DFT results

Ag7Au3Zn (P3m1) was studied in DFT-r2SCAN, where its permittivity at 633 nm (ε1) equals -18 and its permittivity at 633 nm (ε2) equals 5.8.

Within DFT-r2SCAN, CaIr3Si7 (R-3c) is found to have a permittivity at 633 nm (ε1) of 16 and a permittivity at 633 nm (ε2) of 13.

Within r2SCAN+rVV10, La4AsP2S (Imma) is found to have a permittivity at 633 nm (ε1) of 8.9 and a permittivity at 633 nm (ε2) of 5.3.

CaY3Ru2 (P4/mmm) was studied in DFT-r2SCAN, where its permittivity at 633 nm (ε1) equals -3.8 and its permittivity at 633 nm (ε2) equals 13.

Within DFT-r2SCAN, LaNi2In (Pmma) is found to have a permittivity at 633 nm (ε1) of -0.96 and a permittivity at 633 nm (ε2) of 17.

Within DFT-r2SCAN, La2Mg12Ag5 (R-3m) is found to have a permittivity at 633 nm (ε1) of -13 and a permittivity at 633 nm (ε2) of 16.

Within DFT-r2SCAN, SrPt2Ge (Pnma) is found to have a permittivity at 633 nm (ε1) of 5.0 and a permittivity at 633 nm (ε2) of 16.

RhInSb (F-43m) was studied in DFT-r2SCAN, where its permittivity at 633 nm (ε1) equals 3.3 and its permittivity at 633 nm (ε2) equals 17.

Within DFT-r2SCAN, HfAs2 (Pnma) is found to have a permittivity at 633 nm (ε1) of 14 and a permittivity at 633 nm (ε2) of 19.

Within DFT-r2SCAN, Sc6Pb5 (Ibam) is found to have a permittivity at 633 nm (ε1) of 3.4 and a permittivity at 633 nm (ε2) of 21.

Within DFT-r2SCAN, Ce2Ni3Os (R-3m) is found to have a permittivity at 633 nm (ε1) of -3.9 and a permittivity at 633 nm (ε2) of 37.

ScCoBC (P4/nmm) was studied in DFT-r2SCAN, where its permittivity at 633 nm (ε1) equals 0.68 and its permittivity at 633 nm (ε2) equals 19.

Within DFT-r2SCAN, Ba2ZnGe3 (Fmmm) is found to have a permittivity at 633 nm (ε1) of 9.0 and a permittivity at 633 nm (ε2) of 13.

Sr2ZnGa3 (Cm) was studied in DFT-r2SCAN, where its permittivity at 633 nm (ε1) equals 8.1 and its permittivity at 633 nm (ε2) equals 24.

Ta4IrC2 (Cmcm) was studied in DFT-r2SCAN, where its permittivity at 633 nm (ε1) equals 2.1 and its permittivity at 633 nm (ε2) equals 21.

Mg2Co5SiB2 (P4/mbm) was studied in DFT-r2SCAN, where its permittivity at 633 nm (ε1) equals 2.0 and its permittivity at 633 nm (ε2) equals 17.

cubic Laves phase ZrIr2 was studied in DFT-r2SCAN, where its permittivity at 633 nm (ε1) equals -2.3 and its permittivity at 633 nm (ε2) equals 44.

Within DFT-r2SCAN, Y4PdAg2Al (R-3m) is found to have a permittivity at 633 nm (ε1) of -2.1 and a permittivity at 633 nm (ε2) of 10.

Within DFT-r2SCAN, V2ZnC (R3m) is found to have a permittivity at 633 nm (ε1) of 3.3 and a permittivity at 633 nm (ε2) of 20.

Within DFT-r2SCAN, Ca2PtZn2 (C2/m) is found to have a permittivity at 633 nm (ε1) of -4.4 and a permittivity at 633 nm (ε2) of 12.

Within DFT-r2SCAN, Sr3AlTi2O9 (P-3m1) is found to have a permittivity at 633 nm (ε1) of 3.7 and a permittivity at 633 nm (ε2) of 0.07.

Zr6MoPd (I4/mmm) was studied in DFT-r2SCAN, where its permittivity at 633 nm (ε1) equals -4.3 and its permittivity at 633 nm (ε2) equals 27.

Au3GaSb (P2_1/m) was studied in DFT-r2SCAN, where its permittivity at 633 nm (ε1) equals -7.1 and its permittivity at 633 nm (ε2) equals 19.

CuAl2Se4 (I-42m) was studied in DFT-r2SCAN, where its permittivity at 633 nm (ε1) equals 3.3 and its permittivity at 633 nm (ε2) equals 1.4.

YMg4Ag (P-62m) was studied in DFT-r2SCAN, where its permittivity at 633 nm (ε1) equals -11 and its permittivity at 633 nm (ε2) equals 18.

Within DFT-r2SCAN, LaPt2In7 (I4/mmm) is found to have a permittivity at 633 nm (ε1) of -9.6 and a permittivity at 633 nm (ε2) of 19.

Pt2NiSn (I4/mmm) was studied in DFT-r2SCAN, where its permittivity at 633 nm (ε1) equals -4.6 and its permittivity at 633 nm (ε2) equals 20.

Within r2SCAN+rVV10, In2Se (I4_1/amd) is found to have a permittivity at 633 nm (ε1) of 7.4 and a permittivity at 633 nm (ε2) of 24.

Ca2Pd2Al (Fdd2) was studied in DFT-r2SCAN, where its permittivity at 633 nm (ε1) equals -10 and its permittivity at 633 nm (ε2) equals 9.8.

Ba2Au4In3Sb (P-4m2) was studied in DFT-r2SCAN, where its permittivity at 633 nm (ε1) equals -9.8 and its permittivity at 633 nm (ε2) equals 18.

Within DFT-r2SCAN, Mg8RhBi2 (C2/m) is found to have a permittivity at 633 nm (ε1) of 5.0 and a permittivity at 633 nm (ε2) of 26.

Zr3NiRu2Ga3 (P-62m) was studied in DFT-r2SCAN, where its permittivity at 633 nm (ε1) equals 2.8 and its permittivity at 633 nm (ε2) equals 23.